Computed values

With r2SCAN on HSE06 geometries, we obtain for zirconium on the hafnium site neighboring interstitial oxygen in baddeleyite-type hafnium(IV) oxide (charge -1, spin 1/2, about C1 symmetry, nucleus: O with 2 Hf at 2.04 to 2.14 Å and 1 Zr at 2.06 Å, 2.52 Å from the atom with the most spin) (remark: this charge is never the stable one) an e²qQ/h for ¹⁷O of 0.80 MHz and a net unpaired spin inside the atomic Voronoi polyhedron of 0.036 electrons.